[GGA-PBEsol] LaCrAs2, (11-20)-cut slab, approximately 8 Å thick, indexed in the ordered unit cell, with Pr on the outermost La sites: work function Φ = 3.75 eV
[GGA-PBEsol] WIrRh, (010)-cut slab, approximately 9 Å thick, indexed in the ordered unit cell, with Ni on the outermost Ir sites: work function Φ = 4.93 eV
[GGA-PBEsol] TiNiAl2(001) slab (space group Cmcm), thickness t = 9.4 Å: work function Φ = 4.05 eV
[rVV10] Sc4C2F3 (space group P-3m1), sheet, 2 layers: work function Φ = 4.00 eV